Computed values

amorphous In-Ga-Zn oxide (In:Ga:Zn = 10:1:1), O atom (bonded to 3 In at 2.06 to 2.11 Å), defect-free, quenched sample 2
functional: r2SCAN
remark: such values missed their lab check; a learned potential made the glass
quadrupole coupling C_Q of ¹⁷O: 6.15 MHz
field-gradient asymmetry η: 0.31

amorphous In-Ga oxide (In:Ga = 1:1), O atom (bonded to 2 In and 1 Ga; to 3 In and 1 Ga without the defect; 2.84 Å from the defect) at an O vacancy (charge +2; the missing O was bonded to 1 In and 2 Ga; nearest metals In at 2.1 Å, Ga at 2.2 Å, Ga at 2.3 Å, Ga at 2.7 Å and Ga at 3.2 Å)
functional: r2SCAN
remark: such values missed their lab check; a learned potential made the glass; includes a lasting rearrangement of the glass
quadrupole coupling C_Q of ¹⁷O: 3.90 MHz
field-gradient asymmetry η: 0.79

amorphous Ga-Zn mixed oxide with a molar Ga-to-Zn ratio of 5:1, O atom (bonded to 3 Ga; 2.56 Å from the defect) at interstitial H (charge -1; as H on metal; nearest metals Ga at 1.7 Å, Ga at 2.0 Å, Ga at 2.2 Å, Ga at 2.7 Å and Ga at 2.9 Å)
functional: HSE06 on r2SCAN geometries
remark: such values missed their lab check; a learned potential made the glass; usually not the lowest form at this charge
quadrupole coupling C_Q of ¹⁷O: 6.54 MHz

amorphous In-Ga-Zn-O (In:Ga:Zn = 3:1:1), O atom (bonded to 2 In and 1 Ga; 2.95 Å from the defect) at an O vacancy (charge +2; the missing O was bonded to 3 In and 1 Ga; nearest metals Ga at 2.1 Å, In at 2.5 Å, In at 2.5 Å, In at 2.7 Å and In at 3.3 Å)
functional: LAK on r2SCAN geometries
remark: such values missed their lab check; a learned potential made the glass
quadrupole coupling C_Q of ¹⁷O: 6.27 MHz